Al<sub>2</sub>ZnGeO<sub>6</sub> [#146] was studied in r²SCAN, where its net magnetic moment equals 0.00 μB per atom.